Calculated properties

formula & case & theory & remark & result \\
\hline
clean C54-TiSi₂(001) slab & surface Si atom (bonded to 4 Ti and 3 Si, and to Zn of the adsorbate; level with the adsorbate-free surface's top heavy atom; one of 2 alike) beside intact adsorbed ZnMe2, coverage 0.64 per nm² & r2SCAN on r2SCAN+rVV10 geometries & the thin slab distorts; the surface is metastable, as it has a lower form & ground-state partial charge on Si from Bader analysis -0.56 e; Bader charge on core-ionised Si, counting the hole's positive charge -1.10 e \\
GaAs & nearest-neighbor Te_As–Si_As pair, charge 0, atom: Si with 4 Ga at 2.36 to 2.38 Å, part of the defect & r2SCAN & - & ground-state q_Bader(Si) -0.08 e \\
bare Si0.5Ge0.5(100), with buckled dimers (p(2×2)) & surface Si atom (bonded to 3 Ge, and to Cl of the adsorbate; 0.5 Å below the adsorbate-free surface's top heavy atom) beside reacted SiCl4 (split into Cl3Si (on Ge) and Cl (on Si)), coverage 0.82 per nm² & r2SCAN on r2SCAN+rVV10 geometries & one random arrangement of the alloy; other products may be lower & ground-state partial charge on Si from Bader analysis 0.94 e; Bader charge on core-ionised Si, counting the hole's positive charge 0.12 e \\
amorphous SiO₂ with a surface Si-CH₃ density of 4.1 nm⁻² & surface Si atom (bonded to 2 O and C, and to O of the adsorbate; 0.1 Å below the adsorbate-free surface's top heavy atom) beside intact adsorbed OH, coverage 0.69 per nm² & r2SCAN on r2SCAN+rVV10 geometries & one small patch, and a learned potential made the glass; at best metastable, as a reacted form is lower; a bond of the surface opens & ground-state partial charge on Si from Bader analysis 3.11 e; Bader charge on core-ionised Si, counting the hole's positive charge 2.98 e \\